Simulation summary

| compound | case | method | Br 4p component of the MO hosting the attached electron after geometry relaxation of the anion [%] | C 2s component of the MO hosting the attached electron after geometry relaxation of the anion [%] | C 2p component of the MO hosting the attached electron after geometry relaxation of the anion [%] | F 2p component of the MO hosting the attached electron after geometry relaxation of the anion [%] | weight of the relaxed anion's excess-electron orbital outside the span of the occupied free-atom shells [%] |
|---|---|---|---|---|---|---|---|
| gaseous CF3Br | name: bromotrifluoromethane | ωB97M-V//ωB97X-D3(BJ) | 64 | 12 | 11 | 8 | 4 |